Computed values

r2SCAN+SOC gives I substituting for Te (site 1 of 3) in a sheet of Ta2Te3 (1 in 18) (remark: doubtful: it includes the strain energy of another functional's geometry) a substitutional energy of 0.46 eV.